Computed values

| Formula | Space group | System | Method | Surface energy γ [J/m2] |
|---|---|---|---|---|
| Sr8Ag | I4/mmm | (001)-oriented surface, 4.4 Å film | GGA-PBEsol | 0.40 |